DFT results

Task: estimate the PBEsol result for Al replacing Hf in the TiN(001)/m-HfO2(010)/TiN(001) stack with 3.7 additional O per square nanometre (interface #1, 3.3 Å from the electrode's outermost atomic layer, in the monoclinic phase of HfO2, CN = 6 (O), 9.4×10¹³/cm²) (remark: one site in one model; not checked against measurements).
Answer: formation energy at the electrode's Fermi level (against fcc Al and hcp Hf) 1.70 eV